First-principles data

Crystal; Case; Method; Shortest bond from adsorbate N to surface La [Å]; Shortest bond from adsorbate Ta to surface O [Å]; Largest change in Ta-N bond length on adsorption [Å]; Largest change in C-N bond length on adsorption [Å]; Largest change in C-H bond length on adsorption [Å]
Ta(NtBu)(NEt2)3 adsorbed on bare hexagonal La2O3(0001); coverage 0.62 per nm², intact; r²SCAN+rVV10; 2.72; 2.00; 0.163; 0.024; -0.014